At the DFT (r2SCAN) level, monoclinic Th5Co2 (C2/c, no. 15) shows a compression modulus of 64 GPa.
According to DFT (r2SCAN), orthorhombic CaAu2Cd5 (Immm, no. 71) has a compression modulus of 60 GPa.
At the DFT (r2SCAN) level, cubic TiNiZn2 (F-43m, no. 216) shows a compression modulus of 148 GPa.
At the r2SCAN+D4 level, monoclinic Nb3WSe8 (Cm, no. 8) shows a compression modulus of 43 GPa.
At the r2SCAN+U level, triclinic Ti6Nb17WO36 (P1, no. 1) shows a compression modulus of 165 GPa.
According to DFT (r2SCAN), melilite-type Eu2MnSi2O7 has a compression modulus of 91 GPa.
According to DFT (r2SCAN), LaPd2Ga (Pna21) has a compression modulus of 103 GPa.
According to r2SCAN+rVV10, monoclinic Ag16PdSn7Te16Se8 (Pm, no. 6) has a compression modulus of 43 GPa.
At the DFT (r2SCAN) level, monoclinic AgSn11O24 (P2/m, no. 10) shows a compression modulus of 197 GPa.
At the r2SCAN+rVV10 level, orthorhombic CuHgInTe3 (C222, no. 21) shows a compression modulus of 49 GPa.
At the DFT (r2SCAN) level, TaMn3 (P3m1) shows a compression modulus of 107 GPa.
At the DFT (r2SCAN) level, MgPd5Te (P4/mmm) shows a compression modulus of 135 GPa.
According to r2SCAN+rVV10, Sr3Al2O6 (I4/mmm) has a compression modulus of 138 GPa.
According to DFT (r2SCAN), Mg2Zr3TiC2 (R3m) has a compression modulus of 93 GPa.
According to DFT (r2SCAN), cubic Pt3Bi2S2 (I2_13, no. 199) has a compression modulus of 82 GPa.
At the DFT (r2SCAN) level, H-type La2Si2O7 (P-1, no. 2) shows a compression modulus of 89 GPa.
According to DFT (r2SCAN), tetragonal Ti3BiTe (P4/nmm, no. 129) has a compression modulus of 37 GPa.
At the DFT (PBEsol) level, orthorhombic HfRuGe2 (Pbam, no. 55) shows a compression modulus of 180 GPa.
At the DFT (r2SCAN) level, rhombohedral ordered Ga0.5Al0.5Sb (R3m, no. 160) shows a compression modulus of 55 GPa.
According to DFT (r2SCAN), monoclinic Mn2Fe3Ga3 (C2/m, no. 12) has a compression modulus of 106 GPa.
At the DFT (r2SCAN) level, La4Ga6O15 (Ima2) shows a compression modulus of 130 GPa.
According to r2SCAN+rVV10, rhombohedral CaHf(BO3)2 (R-3, no. 148) has a compression modulus of 130 GPa.
At the DFT (r2SCAN) level, monoclinic K2CrO3 (C2/c, no. 15) shows a compression modulus of 61 GPa.
At the DFT (r2SCAN) level, tetragonal Y2Ni2In (P4/mbm, no. 127) shows a compression modulus of 87 GPa.